First-principles data

compound & symmetry & system & method & result \\
\hline
double perovskite Ba2YSbO6 & Fm-3m & - & r²SCAN+rVV10 & frequency of the lowest-lying optic mode at the zone centre 20 cm-1; maximum zone-center phonon frequency with LO-TO splitting 770 cm-1 \\
Mg$_4$Hg$_3$Pb & Im$\bar{3}$m & element: Hg & PET-OMAD, harmonic (on a structure that the potential relaxed and DFT didn't) & frequency of the softest zone-centre optic mode with a machine-learning interatomic potential (negative when imaginary) 20 cm-1; ML-potential frequency of the top Gamma-point phonon excluding the LO shift 219 cm-1; minimum phonon frequency over cell-doubling q-points with a machine-learned interatomic potential (negative values denote imaginary frequencies) 17 cm-1; largest imaginary phonon frequency from a machine-learning potential (given as negative, 0 if none) 0 cm-1; maximum phonon frequency (machine-learning potential) 222 cm-1; ⟨ω$_{ph}$⟩ (ML potential) 103 cm-1 \\
HfGe2O6 & R3 & - & HSE06 & computed min. direct gap 6.20 eV \\
Ag4SbSe4Br & I-4 & - & r²SCAN+rVV10 & formation energy -0.20 eV atom⁻¹ \\
SbBO$_3$ & P2$_1$/c & - & a learned potential, harmonic, on a structure that the potential relaxed and DFT didn't & frequency of the softest zone-centre optic mode with a machine-learning interatomic potential (negative when imaginary) 27 cm-1; ML-potential frequency of the top Gamma-point phonon excluding the LO shift 1473 cm-1; minimum phonon frequency over cell-doubling q-points with a machine-learned interatomic potential (negative values denote imaginary frequencies) 21 cm-1; maximum phonon frequency (machine-learning potential) 1497 cm-1; ⟨ω$_{ph}$⟩ (ML potential) 515 cm-1; MLIP ratio of the top to the bottom of the first phonon gap (1 if gapless) 1.09 \\
Bi$_2$Se$_3$ & Immm & - & r²SCAN, of the electrons alone, at long wavelengths & birefringence magnitude 1.819; index of refraction (n) 4.688 \\
AlPBr$_4$Cl$_4$ & F$\bar{4}$3m & - & r²SCAN+D4 & computed min. direct gap 2.14 eV \\
SrAgPb & P63/mmc & wavelength: 633, thickness: 10 & r²SCAN+rVV10, for the best-conducting or the mean polarisation & energy of the lowest-lying plasmon mode for the most conducting or the mean polarization 5.99 eV \\